{"formula": "monoclinic zirconia", "sg": "P21/c, no. 14", "case": "pair made of Cl substituting for O and the H interstitial (Cl_O–H_i), charge -1, spin 1/2, on the O site with 3 Zr at a mean 2.09 Å, about C1 symmetry, nucleus: Zr with 6 O at 2.12 to 2.30 Å and 1 Cl at 2.47 Å, with the most spin", "xc": "HSE06", "remark": "hardly checked against measurements for such a metal; the orbital term is left out, and may be large; the isotropic part lacks core polarization", "axial ⁹¹Zr hyperfine coupling b (A∥ = a + 2b) [MHz]": 11.7}
{"formula": "HfZrO4", "sg": "Pc", "case": "C on O's site next to C on O's site, polar orthorhombic phase, Hf and Zr in alternate (001) planes, charge -1, spin 1/2, on the O site with 2 Hf and 2 Zr at a mean 2.19 Å and the O site with 2 Hf and 2 Zr at a mean 2.19 Å, about C1 symmetry, nucleus: Zr with 6 O at 2.04 to 2.76 Å and 2 C at 2.17 to 2.21 Å, 2.21 Å from the atom with the most spin", "xc": "HSE06", "remark": "hardly checked against measurements for such a metal; this charge is never the stable one; the isotropic part lacks core polarization", "axial ⁹¹Zr hyperfine coupling b (A∥ = a + 2b) [MHz]": 1.03}